We ran rev-vdW-DF2//r2SCAN+rVV10 on HCOOH on the bare (111) surface of bixbyite In$_{2}$O$_{3}$ (coverage 0.56 per nm², intact) (remark: at best metastable, as a reacted form is lower in r2SCAN+rVV10; a bond of the surface opens) and found that its adsorption energy E$_{ads}$ (negative = exothermic) is -0.82 eV.
When N$_{2}$O adsorbed on Ru(0001) already carrying 4.9 C$_{2}$H$_{5}$ adsorbates per square nanometre (1.02 nm² cell) is calculated with optB88-vdW//rev-vdW-DF2 (remark: the same calculation in rev-vdW-DF2 missed its lab check on clean surfaces; an adsorbed state may be short-lived; the layer has a lower arrangement that the search missed; the search may have missed a lower arrangement of the layer), the change in adsorption energy relative to the clean surface (positive = weaker binding) is -0.06 eV.